sellaite (magnesium fluoride), As_i center; DD-RSH-CAM (remark: a lower state may be missing; this method missed its lab check); lowest stable charge: -3 e
reaction NiCl2* + SiCl3* → NiCl* + SiCl4* on Ni-terminated δ-Ni2Si(100) (axes b < a < c); optB88-vdW//rev-vdW-DF2 (remark: the same calculation in rev-vdW-DF2 missed its lab check; further bonds break past the saddle); activation barrier from the separately adsorbed reactants: 1.04 eV
3C polytype of SiC (F-43m) with germanium substituting for 3.12% of the silicon at a dopant density of 1.5×10²¹ cm⁻³, periodic array of neutral dopants, at the undoped r2SCAN lattice, no spin-orbit coupling; LAK on r2SCAN geometries (remark: the same calculation in HSE06 missed its lab check); theoretical change in the band gap on doping (between the host-like band edges): 0.008 eV
InGaZnO4 (amorphous, low density, 5.53 g/cm³), O atom (bonded to 1 In and 2 Ga at 1.88 to 2.18 Å), defect-free, quenched sample 6; HSE06 on r2SCAN geometries (remark: such values missed their lab check; a learned potential made the glass); quadrupole coupling C_Q of ¹⁷O: 4.11 MHz
O-covered Mo(110) (0.50 ML, threefold sites, 2×1), C atom (bonded to 2 O and C) of intact adsorbed CF3COOH, coverage 0.89 per nm²; r2SCAN on r2SCAN+rVV10 geometries (remark: at best metastable, as a reacted form is lower); Bader charge of C (ground state): 1.69 e; Bader charge of C (with the core hole, counting its charge): 0.44 e; adsorbate's gain of Bader electrons with the core hole (which overstates the charge transfer): 1.07
alpha-quartz silica, As_O center, net spin 1 μB at charge +2 and 0 μB at charge +1, in a metastable form at charge +2; DD-r2SCAN (remark: the spin is unsure; a lower electronic state was found; a lower state was found; such values missed their lab check); vertical emission energy if radiative (electron capture at charge +2): 6.08 eV; vertical photoionization energy (electron release from charge +1): 9.59 eV; vertical emission energy if radiative (hole capture at charge +1): 0.99 eV; vertical photoionization energy (hole release from charge +2): 4.50 eV
(Y, Nb)-codoped t-ZrO2 (P42/nmc) with dopants on 6.25% and 6.25% of cation sites, respectively, stress-free, one quasi-random Zr28Y2Nb2O64 cell; PBEsol (remark: the same calculation in r2SCAN+rVV10 missed its lab check); mean static permittivity (at fixed strain): 46.7; lowest principal static permittivity (at fixed strain): 22.2; middle principal static permittivity (at fixed strain): 53.2; highest principal static permittivity (at fixed strain): 64.7
a-InGaZnO (In:Ga:Zn = 2:2:1), O atom (neighbours Ga at 1.81 Å (which has 4 O), In at 2.01 Å (5 O), Zn at 2.07 Å (4 O)), defect-free, quenched sample 4, 1 eV broadening, energy scale calibrated to ZnO's measured peak; r2SCAN with half a core hole (remark: such values missed their lab check; a learned potential made the glass); onset of the O K-edge absorption (where the cross-section reaches 0.25 Mb): 531.34 eV; centroid of the O K-edge absorption (over 528 to 548 eV): 538.81 eV; peak energy of the O K-edge absorption (1st of 2 peaks): 535.3 eV; peak energy of the O K-edge absorption (2nd of 2 peaks): 537.5 eV
Cu_3 cluster on the clean NiAl(110) surface, lowest form found, unreacted with the surface; r2SCAN+rVV10 (remark: this method missed its lab check); binding energy per atom against isolated adatoms (positive if bound): 0.11 eV; energy to detach one atom as an isolated adatom: 0.21 eV; energy per atom relative to the bulk metal: 0.56 eV; binding energy per atom against free atoms (positive if bound): 3.57 eV
monoclinic HfO2 (space group P21/c), interstitial C, charge +1, spin 1/2, about C1 symmetry, nucleus: Hf with 7 O at 2.03 to 2.22 Å, 3.0 Å from the atom with the most spin; DD-PBE0 on HSE06 geometries (remark: the isotropic part lacks core polarization); isotropic ¹⁷⁷Hf hyperfine coupling a: 34.2 MHz; axial ¹⁷⁷Hf hyperfine coupling b (A∥ = a + 2b): 2.11 MHz
[SiO(C2H3NO2)(OH)2]²⁻ in aqueous solution, tetrahedral, singlet, ligand bound by 1 O on N; ligand, in any protonation state: acetohydroxamate; ωB97M-V/SMD//B3LYP-D4 with no outer waters; HOMO energy: -8.337 eV; LUMO energy (may be a diffuse state): 0.946 eV; continuum solvation energy: -892.8 kJ/mol; dipole moment (about the center of mass): 4.74 D
the gas-phase reaction SiMe3(nBu) → SiHMe3 + C4H8, C4H8: 1-butene; PBE0-D3(BJ) (remark: not checked against measurements); reaction enthalpy at 298 K: 130.6 kJ/mol; reaction entropy at 298 K and 1 bar: 163 J/(mol K)
cyclic adsorbate cyclo[C(CH2CH3)CH2CH2CH2CH] on a Rh(211) slab; optB88-vdW//rev-vdW-DF2 (remark: the same calculation in rev-vdW-DF2 missed its lab check); adsorption energy (negative if bound): -2.05 eV; formation energy (against CH4(g) and H2(g)): 3.83 eV
decomposition of an adsorbed C6 chain to adsorbed CCCC and adsorbed C2 on silicon-terminated TaSi2(10-12), chain-C6: a chain of bare carbon atoms; r2SCAN+rVV10//rev-vdW-DF2 (remark: the same calculation in rev-vdW-DF2 missed its lab check); activation barrier from the adsorbed reactant: 1.39 eV
monolayer of MoS2, with one top S in 16 missing, recoil ejection of S from the surface, kick along the outward normal to the S atom, which has 3 S-Mo bonds to the surface and is outermost, 1.40 nm² cell at 0 K; r2SCAN molecular dynamics (remark: not checked against measurements); outward kinetic energy left to the S once it has escaped (estimated after a recoil of 6.603 eV): 0.21 eV; outward kinetic energy left to the S once it has escaped (estimated after a recoil of 8.825 eV): 2.53 eV
dissociative attachment process e + IrF(CO)3 → F⁻ + Ir(CO)3 in the gas phase; r2SCAN-D4//ωB97X-D3(BJ) (remark: not checked against measurements); thermochemical threshold energy at 0 K: 1.38 eV
Os grown pseudomorphically on Fe(110); r2SCAN+rVV10 (remark: this method missed its lab check on wetting); energy per atom to add monolayer 1 from the unstrained bulk metal (negative if it wets): 0.66 eV; energy per atom to add monolayer 2 from the unstrained bulk metal: 1.08 eV; energy per atom to add monolayer 3 from the unstrained bulk metal: 0.86 eV; change in surface energy from the first monolayer, against the bulk metal: 1.84 J/m²; binding energy per atom of the first monolayer against free atoms (positive if bound): 7.90 eV; energy per atom to bury the first monolayer under the substrate's top layer: 0.10 eV
[Ru(C3H4N2)(OH)(H2O)4]⁺ cation in water, octahedral, singlet, ligand bound by 1 ring N, protonated at ring N; ligand, in any protonation state: pyrazole; B3LYP-D4/C-PCM with no outer waters; O-H bond length of the most positive H: 0.972 Å; zero-point energy: 489.1 kJ/mol; coordination number of Ru: 6
hexagonal ruthenium (Ru) (space group P63/mmc), (6-1-50) face, unreconstructed, terrace ending in a close pair of planes, vicinal to (10-10), second lowest-energy edge termination in PBEsol, whose least coordinated atom is Ru with 5 neighbours; r2SCAN+rVV10 on rescaled PBEsol geometries (remark: not checked against measurements; run without spin, though a magnetic state lies lower); surface energy: 3.8 J/m2
Ga2O3 with an amorphous structure, O atom (bonded to 3 Ga at 1.82 to 2.01 Å) (the higher in coupling of 2 such), defect-free, quenched sample 4; HSE06 on r2SCAN geometries (remark: such values missed their lab check; a learned potential made the glass); quadrupole coupling C_Q of ¹⁷O: 6.47 MHz
orthorhombic V3PN (space group Cmcm); RPBE (remark: not checked against measurements); squared Drude plasma energy (along a): 14.2 eV²; squared Drude plasma energy (along b): 7.78 eV²; squared Drude plasma energy (along c): 16.9 eV²
clean Si0.25Ge0.75(001)-2×1, band of the Si-H stretch of SiH3 bonded to Si (the lower in wavenumber of 2 such; one mode per cell) at the reacting site after the step Si2H6(g) → Si2H5* + H* (at the two atoms of one dimer (bare Si and bare Si)), 2.5 nm² cell; PBEsol (remark: the product may have lower forms); mean length of the stretching bonds: 1.564 Å
cubic cobalt disilicide (CoSi2) (space group Fm-3m), randomly located cobalt vacancy defects (V_Co), 5.8 per 100 lattice sites, or 17% of the Co sites, atoms at rest, averaged over directions; LDA + Kubo-Greenwood on PBEsol geometries (remark: not checked against measurements); residual resistivity: 51.4 μΩ cm; residual resistivity per defect concentration: 8.9 μΩ cm per % of sites
Ti-substituted Pca2₁ Hf0.5Zr0.5O2, 6.25% of cation sites, (111) film at -1% biaxial strain, one quasi-random Hf15Zr15Ti2O64 cell, uniform polarization reversal with oxygen crossing the cation planes, through Pbcm; r2SCAN+rVV10 (remark: this method missed its lab check; real films switch at far lower fields); intrinsic coercive field from the path's steepest slope (forward): 14.3 MV/cm; intrinsic coercive field from the path's steepest slope (backward): 14.5 MV/cm